First-principles data

We ran EAM (force field) on WPt$_8$ [I4/mmm, #139] and found that its volume is 15 Å³/atom.
When CaMgS$_2$ [Pmmn, #59] is calculated with r2SCAN, the volume is 22 Å³/atom.
We ran PBEsol on Ga$_2$PSb [Pmn2$_1$, #31] and found that its volume is 24 Å³/atom.
When V$_6$Cu$_3$Ag [Amm2, #38] is calculated with PET-OMat-S (machine-learned potential), the volume is 13 Å³/atom.